C_O with added H near the a-HfO2/a-InGaZn4O7 interface, 0.2 Å into the amorphous HfO2 from interface 1 by HSE (remark: one site in one model; one charge is only metastable; the glass itself may hold the carrier; the passivant doesn't stay bonded at the defect; includes a wider rearrangement of the stack; its depth differs with its charge; this method missed its lab check) => thermodynamic charge-state transition energy (+1/-1) measured from the valence band top of amorphous InGaZn4O7 3.07 eV